DFT results

At the MS-PBEl level, CaPb₃Cu₄As₄F₄ [I4mm, No. 107] (remark: doubtful: it includes the strain energy of another functional's geometry) shows a mixing enthalpy with respect to P4/nmm CaCuAsF and P4/nmm PbCuAsF of -6.405 meV per atom.